Simulation summary

1. tetragonal ScPt₅P (P4/mmm): HISS (remark: without LO-TO splitting) highest-frequency Γ mode without LO–TO splitting 361 1/cm
2. Ru3Ag2Co2 (C2/m): PBEsol density ρ 11.17 g/cc, mean NN distance 2.525 Å, lattice constant a 11.75 Å, cell parameter along the b axis 2.653 Å, length of lattice vector c 6.497 Å, conventional-cell β 110.8 deg
3. orthorhombic ordered GaP₀.₈₇₅As₀.₁₂₅ (Fmm2): PBEsol (remark: doubtful) electron band mass 0.40 m_0
4. CS2 (P42/mnm), +2.25% biaxial strain in the (001) plane: r2SCAN+D3(BJ) mean atomic volume 27.4 Å³/atom
5. Zn2Sb2O7 (C2/m), -1.2% uniaxial strain along [001]: GW (G0W0 from HSE06) calculated minimum direct energy gap 4.554 eV
6. cubic Ta₇Fe (Im3̄m): PET-OMat-S (machine-learned potential) bulk elastic modulus 186 GPa
7. tetragonal MnAu₅Al (P4/mmm): PBEsol+SOC net magnetic moment μ 0.00 μB per atom
8. Ti4IrZn3 (Pmmm): r²SCAN (remark: doubtful: it relaxed to a cell whose proportions differ from the given one's by over 8%) Debye characteristic temperature from elastic data 320.8 K